[RPBE ΔSCF on r2SCAN+rVV10 geometries] pristine cobalt (0001) substrate, surface Co atom (bonded to 9 Co, and to C of the adsorbate; 0.1 Å above the adsorbate-free surface's top heavy atom; one of 3 alike) beside reacted GaEt3 (split into C4H10Ga (on Co) and C2H5 (on Co)), adsorbed at a surface density of 1.19 × 10¹⁴ per cm² (remark: its lab check passed, but had no case like this; other products may be lower; about the mean of a spin-split line): Co 2p3/2 binding energy shift relative to the substrate peak = -0.12 eV
[r2SCAN + Boltzmann transport with a constant relaxation time] LaRh3Si2 (P6/mmm), r2SCAN structure (remark: this method missed its lab check on Hall coefficients for a constant mean free path; so anisotropic that a polycrystal's value can lie far from the mean): 295 K ordinary Hall coeff. (low field, B along a, − for electrons, + for holes) = 0.492 ×10⁻¹⁰ m³/C, ordinary Hall coefficient R0 in the low-field limit (T = 295 K, H ∥ c, negative for electrons) = -8.38 ×10⁻¹⁰ m³/C, ordinary ⟨RH⟩ (295 K, B → 0, orientation average) = -2.47 ×10⁻¹⁰ m³/C
[r2SCAN+rVV10] OH-functionalized amorphous SiO2 (4.1 groups/nm²), reaction O-H* + SiH3Me → O-SiH2Me* + H2 (first ligand exchange), 1.45 nm² supercell (remark: one patch of a glass that a learned potential made): E_HOMO − E_vac of the slab before the reaction step = -8.14 eV, slab LUMO energy relative to vacuum before the reaction step = -1.94 eV, surface-normal dipole of the simulation cell at the TS minus that of the surface before reaction (positive outwards) = -0.02 e Å
[harmonic transition-state theory on optB88-vdW//rev-vdW-DF2] reaction Mo(PhEt)2* → Mo(cyclo[C(CHCH3)CHCHCHCHCH])(PhEt)* + H* on Mo(110) precovered with 4.6 CN per nm², 1.75 nm² cell, PhEt: ethylbenzene (remark: the same calculation in rev-vdW-DF2 missed its lab check on clean surfaces' barriers; any barrier to entering the layer is left out): log10 γ (reaction probability per gas-phase collision with the surface, no blocking by the layer, 300 °C) = 0.0